## trigonal Al$_{3}$InC$_{2}$O$_{2}$ [P3m1, #156]
PBEsol results
remark: doubtful: the cell and its end members may not have kept one structure
energy relative to the composition-weighted average of In$_{2}$CO and Al$_{2}$CO in their P3m1 forms: 107.3 meV atom⁻¹